Formula & Theory & Result \\
\hline
Mn adatom on single-layer 1T-SnS2 & r2SCAN+rVV10 & shortest interatomic distance to S at the equilibrium adsorption site (lowest in energy) 2.34 Å; height h at the preferred adsorption site, above the top atom of the clean surface 0.36 Å; Bader charge at the lowest-energy site 1.08 e; adatom local spin magnetic moment, magnitude, by Hirshfeld analysis at the energetically most favourable site 4.25 Bohr magnetons \\
S adatom on single-layer 1T-ZrS2 & r2SCAN+rVV10 & shortest distance to an S atom at the transition state of the lowest-barrier hop 2.31 Å; zTS − z_top(clean) for the lowest-barrier hop 0.97 Å; net Bader charge at the saddle point of the lowest-energy hopping path -0.28 e; abs(ms) of the adatom from Hirshfeld partitioning, saddle point of the lowest-barrier hop 0.00 Bohr magnetons \\
single Ni adatom on monolayer WS2 under 3% of biaxial tension & r2SCAN+rVV10 & shortest distance to an S atom at the transition state of the lowest-barrier hop 2.03 Å; zTS − z_top(clean) for the lowest-barrier hop 0.98 Å; net Bader charge at the saddle point of the lowest-energy hopping path 0.37 e; abs(ms) of the adatom from Hirshfeld partitioning, saddle point of the lowest-barrier hop 0.00 Bohr magnetons \\